r2SCAN-D4/SMD//B3LYP-D4 gives the GeH₃-SiH₃ + H₂O₂ reaction in water (Ge–Si bond oxidation, cluster model of SiGe) (stepwise oxidation mechanism, 3 additional explicit waters, etchant concentration 1 mol/L) (remark: this method missed its lab check; the change with temperature is unreliable; ωB97M-V's barriers for Ge and SiGe are far above those from measured etch rates) a log10 of the per-bond transition state theory rate in s⁻¹ at 80 °C in 1 M etchant of -1.9.
CCSD(T)//ωB97X-D3(BJ) gives dissociative electron attachment to gas-phase GeI₄ yielding I⁻ and GeI₃ (remark: not checked against measurements) a thermochemical onset at 0 K of -0.68 eV.
RPBE//r2SCAN+rVV10 predicts that the etch step (*O)3Ti(OH) + HCl(g) → (*O)3TiCl + H2O(g) (HCl replacing OH; Ti in place of the reacting Si atom) on α-cristobalite SiO₂(101) surface with 4.9 single silanols/nm² (simulation cell of 1.63 nm²) (remark: r2SCAN+rVV10 missed its lab check on barriers; a higher saddle may lie on the way; the saddle covers only a later part of the step) has a ΔE‡ relative to the initial state of the path of 0.16 eV, a barrier height relative to the separated reactants of -0.24 eV and an overall reaction barrier, taken as the greatest climb from any state to a later one on the energy profile including desorption of 0.30 eV.
optB88-vdW//r2SCAN+rVV10 predicts that the reaction [C2H5O]* + Hf(OtBu)4 → OtBu* + [C2H5O]Hf(OtBu)3 (Hf(OtBu)4 = tetrakis(tert-butoxo)hafnium) at a full inhibitor layer of ethanol (bound by EtOH → C2H5O* + ½ H2; 5.7 per nm²), less one molecule per cell, on Ru(0001) (clean surface) (A = 1.57 nm² per cell) (remark: not checked against measurements; the separated products may be too high) has a reaction energy including product desorption, relative to the separated reactants of 0.49 eV.
r2SCAN+rVV10 predicts that a freestanding (010)-oriented nonpolar Pbcn HfO₂ thin film with a thickness of 6 cation layers (clean slab, indexed to a 4.9 × 5.7 × 5.2 Å bulk cell) (remark: not checked against measurements) has an effective CN in cation plane 1, numbered from the surface inward and averaged over both faces of 4.8, an effective CN in cation plane 2, numbered from the surface inward and averaged over both faces of 5.8 and an effective CN in cation plane 3, numbered from the surface inward and averaged over both faces of 5.9.
PBEsol ΔSCF on r2SCAN geometries gives a tungsten–nitrogen defect pair (W_{Hf}–N_{O}) in hafnium zirconate (HfZrO₄) (Pc, #7) (polar orthorhombic phase, Hf and Zr in alternate (001) planes, charge +1, on the O site with 2 Hf at 2.04 to 2.13 Å and 1 Zr at 2.17 Å, atom: Hf with 6 O at 2.03 to 2.24 Å and 1 N at 2.30 Å, 2.3 Å from the defect) (remark: such values missed their lab check, which had only other elements; the frozen core may make Hf's shifts 10 to 20% too large) a ΔE_B(Hf 4f) relative to the perfect crystal of 0.13 eV.
DFT (r2SCAN) predicts that Mn_Pt at the ISF on the (111) plane in platinum (Pt) (Fm3̄m, #225) (remark: not checked against measurements) has a segregation energy at the site closest to the fault plane (negative = bound) of 0.012 eV and a segregation energy at the lowest-energy site near the fault (negative = bound) of -0.054 eV.
ωB97X-D3(BJ) gives an intermediate of the gas-phase reaction Al(CH3CH(CH3)O)(CH3)2 + HOSiH2OSiH2OH → Al(OSiH2OSiH2OH)(CH3CH(CH3)O)(CH3) + CH4 (singlet, whose only reacting bonds are the old H-O and the new Al-O and the new H-C; path: direct proton transfer from the second OH; second reactant: a molecular model of a pair of neighbouring silanols; surface modeled: silica) an Al–O distance (bond formed in the reaction) of 2.01 Å, a Mayer bond order of the Al–O bond formed in the reaction of 0.50, a H–C distance (bond formed in the reaction) of 1.10 Å, a Mayer bond order of the H–C bond formed in the reaction of 0.98, a H–O distance (bond formed in the reaction) of 3.34 Å and a Mayer bond order of the H–O bond formed in the reaction of 0.00.
r2SCAN+rVV10 predicts that atomic chlorine adsorbed on the GaN(101̄0) surface with one OH on each topmost Ga atom and one H on each topmost N atom (coverage of 1.01 nm⁻²) has a shortest Cl_ads–O_surf bond distance of 2.37 Å and a shortest hydrogen bond donated by surface O-H groups, H···Cl distance of 2.36 Å.
r2SCAN-D4/SMD//B3LYP-D4 predicts that the aqueous hydrolysis of the germanium model compound GeH₂(GeH₃)-GeH₃ at the Ge-Ge bond (+3 explicit H2O, pure H2O, direct, no adduct) (remark: this method missed its lab check; rough, as its top isn't a saddle; ωB97M-V's barriers for Ge and SiGe are far above those from measured etch rates) has an overall free-energy barrier ΔG‡ (25 °C, largest climb from the reactants or any earlier minimum) of 170.7 kJ/mol and a lg(k/s⁻¹) per bond from Eyring theory in pure H2O at 25 °C of -17.1.
r2SCAN-D4//ωB97X-D3(BJ) gives the reaction BHBr(g) + e⁻ → BBr⁺(g) + H⁻(g) + e⁻ (remark: not checked against measurements) a thermochemical onset at 0 K of 11.69 eV.
r2SCAN+rVV10 predicts that the ligand transfer O* + TiF4 → O-TiF3* + F*, which hands F to a top Zn atom (originally bonded to 3 O) on adsorbate-free wurtzite ZnO(101̄0) (surface area of 1.34 nm² per cell) (remark: the saddle may be that of another motion) has a zero-point energy contribution to the activation energy from the adsorbed state of 0.00 eV and a ZPE correction to the transition-state energy (vs. separated reactants) of 0.03 eV.
DFT (r2SCAN) predicts that wurtzite ZnO co-doped with Li (4.17% of cation sites) and Ga (4.17% of cation sites) (fully relaxed, single Zn₄₄Li₂Ga₂O₄₈ SQS) (remark: not checked against measurements) has a longitudinal wave velocity along the c axis at constant electric displacement of 6.40 km/s.
rev-vdW-DF2 predicts that an adatom of S on free-standing monolayer MoS2 (2H) under 2% biaxial compression has a q at E_F = E_VBM + E_g/2 of 0.00 e.
scalar-relativistic CCSD(T) predicts that a pair of neutral Ru and W atoms in vacuum (lowest-energy electronic solution found, classical scattering integral over the repulsive part of the pair potential, energy as E_CM) (remark: not checked against measurements; less sure, as one determinant describes the pair poorly) has a momentum-transfer cross section at 100 eV of 4.66 Å².
DFT (r2SCAN) predicts that a vacancy–silicon defect pair (Va_{N}–Si_{N}) in β-trisilicon tetranitride (3-fold Si-coordinated N site (mean distance 1.74 Å) and 3-fold Si-coordinated N site (mean distance 1.74 Å), total magnetic moment 0 μB for q = -2 and 1 μB for q = -3) (remark: such energies were too low in their lab check) has a vertical photoionization energy for electron emission from charge state -3 of 1.04 eV and a vertical PL energy, valence band hole captured by the defect at q = -3 of 3.95 eV.